Simulation summary

| Compound | Symmetry | Theory | Remark | Result |
|---|---|---|---|---|
| tetragonal Rh2TeO6 | P42/mnm, #136 | hybrid DFT (HSE06) | - | a-axis lattice thermal conductivity at room temperature (BTE, HSE06) 24.23 W/mK; κ_ph,b (300 K, HSE06 BTE) 24.23 W/mK; lattice thermal conductivity along the c axis at room temperature (BTE, HSE06) 44.18 W/mK; HSE06 BTE mean free path Λ_50 at 50% thermal conductivity accumulation at room temperature 58.0 nm; mean lattice contribution to the thermal conductivity at room temperature with all elements monoisotopic (Boltzmann equation, HSE06) 31.36 W/mK; fractional four-phonon scattering rate Γ_4/Γ_tot of heat-carrying phonons at room temperature from the HSE06 Boltzmann transport equation (BTE) 17.9 % |
| monoclinic Ga2V3O8 | C2/c, #15 | hybrid DFT (HSE06) | without scattering by spins | a-axis lattice thermal conductivity at room temperature (BTE, HSE06) 21.96 W/mK; κ_ph,b (300 K, HSE06 BTE) 14.57 W/mK; lattice thermal conductivity along the c axis at room temperature (BTE, HSE06) 22.87 W/mK; mean lattice contribution to the thermal conductivity at room temperature with all elements monoisotopic (Boltzmann equation, HSE06) 19.89 W/mK; κ_L along the highest-κ_L direction (BTE, HSE06, 300 K) 23.30 W/mK |
| rhombohedral LiCo4GaO8 | R-3m, #166 | hybrid DFT (HSE06) | - | a-axis lattice thermal conductivity at room temperature (BTE, HSE06) 60.29 W/mK; κ_ph,b (300 K, HSE06 BTE) 60.29 W/mK; lattice thermal conductivity along the c axis at room temperature (BTE, HSE06) 62.57 W/mK; HSE06 BTE mean free path Λ_50 at 50% thermal conductivity accumulation at room temperature 239.4 nm; mean lattice contribution to the thermal conductivity at room temperature with all elements monoisotopic (Boltzmann equation, HSE06) 61.87 W/mK; fractional four-phonon scattering rate Γ_4/Γ_tot of heat-carrying phonons at room temperature from the HSE06 Boltzmann transport equation (BTE) 1.6 % |
| tetragonal ZnAl2SnN4 | I-4, #82 | hybrid DFT (HSE06) | - | a-axis lattice thermal conductivity at room temperature (BTE, HSE06) 55.77 W/mK; κ_ph,b (300 K, HSE06 BTE) 55.77 W/mK; lattice thermal conductivity along the c axis at room temperature (BTE, HSE06) 54.82 W/mK; HSE06 BTE mean free path Λ_50 at 50% thermal conductivity accumulation at room temperature 441.9 nm; mean lattice contribution to the thermal conductivity at room temperature with all elements monoisotopic (Boltzmann equation, HSE06) 59.41 W/mK; fractional four-phonon scattering rate Γ_4/Γ_tot of heat-carrying phonons at room temperature from the HSE06 Boltzmann transport equation (BTE) 2.7 % |
| KAgV2Te2O12 | P-3 | hybrid DFT (HSE06) | - | a-axis lattice thermal conductivity at room temperature (BTE, HSE06) 1.87 W/mK; κ_ph,b (300 K, HSE06 BTE) 1.87 W/mK; lattice thermal conductivity along the c axis at room temperature (BTE, HSE06) 0.43 W/mK; HSE06 BTE mean free path Λ_50 at 50% thermal conductivity accumulation at room temperature 3.8 nm; mean lattice contribution to the thermal conductivity at room temperature with all elements monoisotopic (Boltzmann equation, HSE06) 1.39 W/mK; fractional four-phonon scattering rate Γ_4/Γ_tot of heat-carrying phonons at room temperature from the HSE06 Boltzmann transport equation (BTE) 11.3 % |
| Hf7TiO16 | P1 | hybrid DFT (HSE06) | - | a-axis lattice thermal conductivity at room temperature (BTE, HSE06) 3.73 W/mK; κ_ph,b (300 K, HSE06 BTE) 3.69 W/mK; lattice thermal conductivity along the c axis at room temperature (BTE, HSE06) 3.32 W/mK; HSE06 BTE mean free path Λ_50 at 50% thermal conductivity accumulation at room temperature 24.3 nm; mean lattice contribution to the thermal conductivity at room temperature with all elements monoisotopic (Boltzmann equation, HSE06) 3.52 W/mK; fractional four-phonon scattering rate Γ_4/Γ_tot of heat-carrying phonons at room temperature from the HSE06 Boltzmann transport equation (BTE) 7.0 % |
| monoclinic Zn2HfTiN4 | Pc, #7 | hybrid DFT (HSE06) | - | a-axis lattice thermal conductivity at room temperature (BTE, HSE06) 5.03 W/mK; κ_ph,b (300 K, HSE06 BTE) 5.84 W/mK; lattice thermal conductivity along the c axis at room temperature (BTE, HSE06) 5.60 W/mK; HSE06 BTE mean free path Λ_50 at 50% thermal conductivity accumulation at room temperature 57.1 nm; mean lattice contribution to the thermal conductivity at room temperature with all elements monoisotopic (Boltzmann equation, HSE06) 5.52 W/mK; fractional four-phonon scattering rate Γ_4/Γ_tot of heat-carrying phonons at room temperature from the HSE06 Boltzmann transport equation (BTE) 8.8 % |
| AuSbS2 | P21/c | HSE06+D3 | - | a-axis lattice thermal conductivity at room temperature (BTE, HSE06) 2.75 W/mK; κ_ph,b (300 K, HSE06 BTE) 0.89 W/mK; lattice thermal conductivity along the c axis at room temperature (BTE, HSE06) 1.92 W/mK; fractional four-phonon scattering rate Γ_4/Γ_tot of heat-carrying phonons at room temperature from the HSE06 Boltzmann transport equation (BTE) 13.0 %; κ_L along the highest-κ_L direction (BTE, HSE06, 300 K) 3.03 W/mK; HSE06 BTE mean free path Λ_50 at 50% thermal conductivity accumulation at room temperature 27.6 nm |